Computed values

We ran PET-MAD-S 1.6 (machine-learned potential) on KLi5F6 [C2/m] and found that its volume is 10.1 Å³ per atom.
When PdPtSn$_2$S$_8$ [No. 2] is calculated with LDA, the volume is 19.5 Å³ per atom.